Calculated properties

Task: estimate the collision-limit rate theory on ωB97M-V//ωB97X-D3(BJ) result for the gas-phase ligand exchange ScCl3 + SiH3N(CH3)2 → Sc(N(CH3)2)Cl2 + SiH3Cl (remark: not checked against measurements; no saddle was found, and the real rate may be far lower; the pair may be trapped as a complex).
Answer: upper bound on log₁₀(k_∞/k_coll) at 100 °C -5.9, upper bound on log₁₀(k_∞/k_coll) at 200 °C -4.8, upper bound on log₁₀(k_∞/k_coll) at 300 °C -4.0 and upper bound on log₁₀(k_∞/k_coll) at 400 °C -3.5

Q: What does collision-limit rate theory on ωB97M-V//ωB97X-D3(BJ) give for the vapor-phase ligand metathesis of BF3 with AlCl3 giving BClF2 and AlCl2F (remark: not checked against measurements; no saddle was found, and the real rate may be far lower)?
A: The upper bound on log₁₀(k_∞/k_coll) at 100 °C is -4.7, the upper bound on log₁₀(k_∞/k_coll) at 200 °C is -3.5, the upper bound on log₁₀(k_∞/k_coll) at 300 °C is -2.7 and the upper bound on log₁₀(k_∞/k_coll) at 400 °C is -2.1.

Q: What does collision-limit rate theory on ωB97M-V//ωB97X-D3(BJ) give for the gas-phase reaction HfF4 + CH3OH → Hf(CH3O)F3 + HF (remark: this method missed its lab check on rates; no saddle was found, and the real rate may be far lower)?
A: The upper bound on log₁₀(k_∞/k_coll) at 100 °C is -4.4, the upper bound on log₁₀(k_∞/k_coll) at 200 °C is -3.6, the upper bound on log₁₀(k_∞/k_coll) at 300 °C is -3.1 and the upper bound on log₁₀(k_∞/k_coll) at 400 °C is -2.7.

Task: estimate the collision-limit rate theory on ωB97M-V//ωB97X-D3(BJ) result for the gas-phase ligand exchange via proton transfer PtCl2(CO)2 + HN(CH3)2 → Pt(N(CH3)2)Cl(CO)2 + HCl (remark: this method missed its lab check on rates; no saddle was found, and the real rate may be far lower).
Answer: upper bound on log₁₀(k_∞/k_coll) at 100 °C -12.7, upper bound on log₁₀(k_∞/k_coll) at 200 °C -10.3, upper bound on log₁₀(k_∞/k_coll) at 300 °C -8.8 and upper bound on log₁₀(k_∞/k_coll) at 400 °C -7.7

Task: estimate the collision-limit rate theory on ωB97M-V//ωB97X-D3(BJ) result for the gas-phase protolysis ZnCl2 + H2O2 → Zn(OOH)Cl + HCl (remark: this method missed its lab check on rates; no saddle was found, and the real rate may be far lower).
Answer: upper bound on log₁₀(k_∞/k_coll) at 100 °C -12.0, upper bound on log₁₀(k_∞/k_coll) at 200 °C -9.3, upper bound on log₁₀(k_∞/k_coll) at 300 °C -7.5 and upper bound on log₁₀(k_∞/k_coll) at 400 °C -6.3

Task: estimate the collision-limit rate theory on ωB97M-V//ωB97X-D3(BJ) result for the gas-phase oxidative addition RhH(CO)3 + SiH2Cl2 → RhH2(SiHCl2)(CO)3 (remark: this method missed its lab check on rates; no saddle was found, and the real rate may be far lower; may be far slower at low pressure).
Answer: upper bound on log₁₀(k_∞/k_coll) at 400 °C -0.2

Q: What does collision-limit rate theory on ωB97M-V//ωB97X-D3(BJ) give for the vapor-phase ligand metathesis of ScCl3 with AlH(CH3)2 giving ScHCl2 and Al(CH3)2Cl (remark: not checked against measurements; no saddle was found, and the real rate may be far lower; the pair may be trapped as a complex)?
A: The upper bound on log₁₀(k_∞/k_coll) at 100 °C is -5.3, the upper bound on log₁₀(k_∞/k_coll) at 200 °C is -4.0, the upper bound on log₁₀(k_∞/k_coll) at 300 °C is -3.1 and the upper bound on log₁₀(k_∞/k_coll) at 400 °C is -2.5.

Task: estimate the collision-limit rate theory on ωB97M-V//ωB97X-D3(BJ) result for the gas-phase ligand exchange Cu(P(CH3)3)Cp + AlH3 → CuH(P(CH3)3) + AlH2Cp (remark: not checked against measurements; no saddle was found, and the real rate may be far lower; one step's saddle wasn't found in DFT).
Answer: upper bound on log₁₀(k_∞/k_coll) at 100 °C -3.9, upper bound on log₁₀(k_∞/k_coll) at 200 °C -2.9, upper bound on log₁₀(k_∞/k_coll) at 300 °C -2.2 and upper bound on log₁₀(k_∞/k_coll) at 400 °C -1.7

Q: What does collision-limit rate theory on ωB97M-V//ωB97X-D3(BJ) give for the vapor-phase ligand metathesis of TiBr4 with AlI3 giving TiBr3I and AlBrI2 (remark: not checked against measurements; no saddle was found, and the real rate may be far lower)?
A: The upper bound on log₁₀(k_∞/k_coll) at 100 °C is -0.1, the upper bound on log₁₀(k_∞/k_coll) at 200 °C is -0.1, the upper bound on log₁₀(k_∞/k_coll) at 300 °C is -0.1 and the upper bound on log₁₀(k_∞/k_coll) at 400 °C is -0.1.

Task: estimate the collision-limit rate theory on ωB97M-V//ωB97X-D3(BJ) result for the gas-phase reaction ScBr3 + N2H4 → Sc(NH2NH)Br2 + HBr (remark: this method missed its lab check on rates; no saddle was found, and the real rate may be far lower; the pair may be trapped as a complex; a second search found a slower path, over a saddle).
Answer: upper bound on log₁₀(k_∞/k_coll) at 100 °C -2.6, upper bound on log₁₀(k_∞/k_coll) at 200 °C -2.1, upper bound on log₁₀(k_∞/k_coll) at 300 °C -1.8 and upper bound on log₁₀(k_∞/k_coll) at 400 °C -1.5

Q: What does collision-limit rate theory on ωB97M-V//ωB97X-D3(BJ) give for the gas-phase protolysis ZnCl2 + HN(CH3)2 → Zn(N(CH3)2)Cl + HCl (remark: this method missed its lab check on rates; no saddle was found, and the real rate may be far lower)?
A: The upper bound on log₁₀(k_∞/k_coll) at 100 °C is -16.0, the upper bound on log₁₀(k_∞/k_coll) at 200 °C is -12.7, the upper bound on log₁₀(k_∞/k_coll) at 300 °C is -10.5 and the upper bound on log₁₀(k_∞/k_coll) at 400 °C is -9.0.